At the r2SCAN level, Ca2MgPd3Sn4 (P-4m2) shows a plasma energy of 5.15 eV, a root-mean-square Fermi velocity of 7.17 ×10⁵ m/s, a ρ·λ of 13.7 ×10⁻¹⁶ Ω m², a minimum plasma frequency of 4.47 eV, a maximum plasma frequency of 5.46 eV and a ρ_0λ along the best axis of 11.9 ×10⁻¹⁶ Ω m².